First-principles data

## WSe2 (tungsten selenide) (space group P-6m2, #187), P = 2 GPa
GFN1-xTB (tight binding) results
electron band mass: 0.60 m0

## C16H30Si2 (space group P-1, #2), P = 1 GPa
sX-LDA results
remark: doubtful
electron band mass: 3.60 m0

## Zr3TiO8 (zirconium titanium oxide) (space group P-43m, #215)
HSE12 results
remark: doubtful
electron band mass: 2.48 m0

## CaLa2Nb2O9 (calcium lanthanum niobium oxide) (space group I4/mmm, #139)
LAK results
electron band mass: 0.47 m0